1. gas-phase reaction ReBr5 → ReBr4 + Br: a collision-limit estimate on PBE0-D3(BJ) (remark: not checked against measurements; a ground state's spin is unsure) log10 of an upper bound on the high-pressure rate constant in s⁻¹ (200 °C) -4.9, log10 of an upper bound on the high-pressure rate constant in s⁻¹ (300 °C) -1.0, log10 of an upper bound on the high-pressure rate constant in s⁻¹ (400 °C) 1.6
2. bare WC(0001), ending in W, etch step SF6(g) → 3 F (each on 1 W) + SF3 (near the surface, with no covalent bond to it), where the SF3 is held as a cation (SF6 breaking its S-F bond), periodic surface cell, 0.88 nm² in area: r²SCAN+rVV10 F-S distance at the transition state (a bond that the reaction breaks) 1.68 Å, lower bound on the transition state's imaginary frequency 316 cm-1
3. gaseous COF2⁻, doublet, anion of: carbonyl fluoride: ωB97X-D3(BJ) Hirshfeld charge on the C atom -0.05 e, Hirshfeld charge on the O atom -0.45 e, Hirshfeld charge on each F atom -0.25 e, Hirshfeld spin population on the C atom 0.58, Hirshfeld spin population on the O atom 0.21, Hirshfeld spin population on each F atom 0.10
4. wurtzite-type GaN with scandium substituted on 50% of the cation sites, (0001)-oriented film at +2% epitaxial strain, biaxial, one Ga$_{24}$Sc$_{24}$N$_{48}$ special quasirandom structure, uniform switching through the hexagonal layered (h-BN-type) phase: DFT-LDA (remark: not checked against measurements) switching barrier 68.1 meV per formula unit, energy of the reversed state relative to the start, with the dopants left in place 1.9 meV per formula unit
5. dissociative electron attachment to gas-phase SiH(CF$_3$) producing SiH⁻ and CF$_3$: r²SCAN-D4//ωB97X-D3(BJ) (remark: not checked against measurements) thermochemical threshold energy at 0 K 1.32 eV
6. tantalum [Im$\bar{3}$m], under [110] uniaxial tensile stress: DFT (r2SCAN) (remark: past the first instability in r2SCAN) true tensile stress (at 25% tensile strain) 32.4 GPa, true tensile stress (at 27.5% tensile strain) 33.8 GPa, true tensile stress (at 30% tensile strain) 34.8 GPa, true tensile stress (at 32.5% tensile strain) 35.4 GPa, true tensile stress (at 35% tensile strain) 35.6 GPa, true tensile stress (at 37.5% tensile strain) 35.3 GPa
7. bare (101) surface of anatase TiO$_2$, ordered monolayer of the carboxylic acid C13H26O2 (R-COOH → RCOO* + H*, R = dodecyl, H* on a surface anion): BEEF-vdW on rev-vdW-DF2 geometries (remark: not checked against measurements; a small difference, which magnifies errors) reaction energy per added molecule (on going from 2.58 to 3.45 per nm², negative if favourable) -1.6 eV, reaction energy per added molecule (on going from 3.45 to 5.17 per nm², negative if favourable) -1.6 eV
8. interstitial B at the Σ7 (321)[-111] symmetric tilt grain boundary in CsCl-type NiAl, 1 solute atom per 0.92 nm²: RPBE (remark: not checked against measurements) Rice-Wang change in the work of separation per solute atom (negative if embrittling) (solute at its most stable site on either fracture surface) 0.46 eV
9. wet-etch step in which HF in water breaks the SiH$_2$-Si bond on a Si(100)-like edge of the H-capped Si10 cage, microsolvated by 3 additional H2O, c(etchant) = 1 mol/L, direct path without an adduct: ωB97M-V/SMD//B3LYP-D4 (remark: this method missed its lab check) gas-phase electronic part of the Gibbs energy barrier at 25 °C 88.9 kJ/mol, continuum solvation part of the Gibbs energy barrier at 25 °C -23.4 kJ/mol, zero-point part of the Gibbs energy barrier at 25 °C -6.2 kJ/mol, thermal enthalpy part of the Gibbs energy barrier at 25 °C 3.3 kJ/mol, entropic (-TΔS) part of the Gibbs energy barrier at 25 °C 45.8 kJ/mol
10. breakdown of Ir(CO)$_3$ already adsorbed on iridium (111) into Ir(CO)$_2$* and CO*: rev-vdW-DF2 (remark: this method missed its lab check) activation barrier from the adsorbed reactant 0.08 eV
11. alpha-quartz silica [P3$_2$21], Zr–H complex ($\mathrm{Zr_{Si}}$–$\mathrm{H_{i}}$), charge 0, spin 1/2, about C1 symmetry, nucleus: O with 2 Si at 1.61 Å, 3.72 Å from the atom with the most spin: DD-PBE0 on HSE06 geometries (remark: this charge is never the stable one) isotropic ¹⁷O hyperfine coupling a -20.5 MHz, axial ¹⁷O hyperfine coupling b (A∥ = a + 2b) -3.59 MHz, quadrupole coupling eQVzz/h of ¹⁷O -5.76 MHz, net spin on the atom (in its Voronoi cell) 0.038 electrons
12. HfO$_2$ on (001)-oriented Ge, model's 3 Hf atoms bonded to eight O in the amorphous HfO2 in a stack: PBEsol on HSE06 geometries (remark: atoms' shifts narrowly missed their lab check; one small model of the interface; the frozen core made Hf's shifts 21% too large in test molecules) mean initial-state Hf 4f binding-energy shift (relative to the mean line inside the amorphous HfO2) 0.32 eV, lowest initial-state Hf 4f binding-energy shift (relative to the mean line inside the amorphous HfO2) 0.25 eV, highest initial-state Hf 4f binding-energy shift (relative to the mean line inside the amorphous HfO2) 0.42 eV
13. Si self-diffusion along the Σ5 (310)[001] symmetric tilt grain boundary in diamond-cubic Si, with charge 0: DFT (r2SCAN) (remark: not checked against measurements; not relaxed in its magnetic state) formation energy of the Si vacancy 2.36 eV
14. a-In–Ga–Zn–O with cation ratio In:Ga:Zn = 3:2:1, Ga atom (neighbours O at 1.84, 1.84 and 1.88 Å; nearest metal Ga at 3.03 Å; 1.98 Å from the defect) with the most spin in its sphere at an O vacancy (charge +1; the missing O was bonded to 2 In, 1 Ga and 1 Zn; nearest metals Ga at 2.0 Å, Zn at 2.5 Å, In at 2.7 Å, In at 3.1 Å and In at 3.6 Å): HSE06 on r²SCAN geometries (remark: not checked against measurements; a learned potential made the glass; it may ionize in a larger cell; this method's Ga and In couplings were 30 to 70% too small in two measured radicals; the isotropic part lacks core polarization; this form is never the stable one in HSE06) isotropic ⁶⁹Ga hyperfine coupling 2012 MHz, principal ⁶⁹Ga hyperfine value (smallest in size) 1947 MHz, principal ⁶⁹Ga hyperfine value (middle in size) 1951 MHz, principal ⁶⁹Ga hyperfine value (largest in size) 2137 MHz
15. perovskite SrTiO$_3$ with 1 Mg and 2 Nb both substituting for Ti per 8 formula units, most stable configuration found, fully relaxed, P1 symmetry, pseudocubic a ≤ b ≤ c: DFT-LDA (remark: not checked against measurements) lattice constant a 3.866 Å, lattice constant b 3.866 Å, lattice constant c 3.931 Å, volume per formula unit 58.76 Å³, mean bond angle at the anions that join octahedra 169.2 degrees
16. gaseous TiCl2(OH), name: dichloro(hydroxo)titanium: binary-encounter-Bethe (BEB) theory on Hartree-Fock orbitals with an ωB97M-V threshold (remark: not checked against measurements; Hartree-Fock's electronic state may differ from DFT's) total electron-impact ionization cross section at 10 eV 0.206 Å², total electron-impact ionization cross section at 12 eV 0.610 Å², total electron-impact ionization cross section at 15 eV 1.89 Å², total electron-impact ionization cross section at 20 eV 4.67 Å², total electron-impact ionization cross section at 30 eV 8.19 Å², total electron-impact ionization cross section at 50 eV 11.0 Å²
17. a shorted capacitor of wurtzite AlN (0001) between Ni(111) electrodes, 8 cation planes thick, fcc Ni strained to fit the film, abrupt single-domain model: LDA on r²SCAN+rVV10 geometries (remark: the same calculation in HSE06 missed its lab check) electron barrier (interface that the polarization points away from) 2.56 eV, electron barrier (interface that the polarization points toward) 2.76 eV, hole barrier (interface that the polarization points away from) 1.77 eV, hole barrier (interface that the polarization points toward) 1.57 eV
18. clean α-Al$_2$O$_3$(0001), surface Al atom (bonded to 3 O, and to O of the adsorbate; 0.5 Å above the adsorbate-free surface's top heavy atom) beside intact adsorbed CO2, surface coverage 0.73 nm⁻²: r²SCAN on r²SCAN+rVV10 geometries Bader charge of Al (ground state) 2.48 e, Bader charge of Al (with the core hole, counting its charge) 2.93 e
19. the reactant complex of the gas-phase reaction HfCpCl3 + SiCl(OSiH3)3 → HfCl4 + Si(OSiH3)3(cyclo[CHCHCHCHCH]), singlet; second reactant: a molecular model of a chloride; surface modeled: silica: ωB97X-D3(BJ) entropy at 298 K and 1 bar relative to the separated reactants -214.8 J/(mol K), total Hirshfeld charge on the first reactant's atoms 0.05 e
20. gaseous MoCpF2⁺, triplet, cation of: (cyclopentadienyl)difluoromolybdenum: ωB97M-V//ωB97X-D3(BJ) (remark: the singlet is spin-contaminated, so the true gap may differ much; a ground state's spin is unsure) electronic energy of the singlet relative to the triplet 0.12 eV
21. hydroxylated monoclinic HfO2(001), with 7.6 bridging OH per nm², reaction O-H* + (O)2Hf(NEtMe)2* → (O)3Hf(NEtMe)* + HNEtMe (later ligand exchange; following O-H* + Hf(NEtMe)4 → O-Hf(NEtMe)3* + HNEtMe and then O-H* + O-Hf(NEtMe)3* → (O)2Hf(NEtMe)2* + HNEtMe; the grafted Hf is bonded to three O of the surface), 1.06 nm² cell: HSE06-D3(BJ)//r²SCAN+rVV10 (remark: not checked against measurements) reaction energy (to the separated products, at the best site found) 0.81 eV
22. nickel monosilicide [Pnma], Ni randomly substituted for Si, 12.0 defects per 100 lattice sites, i.e. 24% of the Si sublattice: r²SCAN on PBEsol geometries (remark: the lattice partly rebuilt itself on relaxing; a cell changed shape, which a film might not allow) density of states at the Fermi level 0.43 states/(eV atom)
23. wurtzite aluminum nitride [P6$_3$mc], C replacing N ($\mathrm{C_{N}}$), q = -1, n$_{def}$ = 1 × 10²⁰ cm⁻³, no scattering by free carriers: r²SCAN + T-matrix and Boltzmann transport (remark: this method missed its lab check on dopants that give free carriers; the defect's scattering is probably a little low; the change in the bonds probably reaches beyond the atoms calculated) mean phonon-defect scattering rate (2 THz) 0.041 ns⁻¹, mean phonon-defect scattering rate (3 THz) 0.26 ns⁻¹, mean phonon-defect scattering rate (4 THz) 0.96 ns⁻¹, mean phonon-defect scattering rate (6 THz) 8.5 ns⁻¹, mean phonon-defect scattering rate (8 THz) 27 ns⁻¹, mean phonon-defect scattering rate (12 THz) 11 ns⁻¹
24. otherwise H-terminated Si(110), reaction SiCl2(g) → SiCl2* (addition to dangling bonds; the Si atom bridges the two sites) at two bonded surface atoms (bare Ge and bare Ge), slab model with a 1.25 nm² lateral cell: r²SCAN+rVV10 zero-point correction to the reaction energy (from the separated reactants to the product) 0.08 eV